formula	symmetry	case	method	remark	maximum long-time d-shell magnetic moment in the paramagnetic phase [μB]	maximum instantaneous local moment of a d shell [μB]
rhombohedral CrTi$_{3}$TaC$_{5}$	No. 160	W on the Cr site, substitution level 1/4	PBEsol+DMFT	-	1.132	2.160
hexagonal VSe$_{2}$	No. 187	S on the Se site (site 1 of 4), substitution level 1/24	PBEsol+DMFT	-	0.654	1.901
orthorhombic MnFe$_{3}$Ni$_{8}$	No. 69	-	PBEsol+DMFT	-	3.381	3.576
rhombohedral Mn$_{3}$Fe$_{4}$	No. 160	-	PBEsol+DMFT	not the ground state	3.043	3.363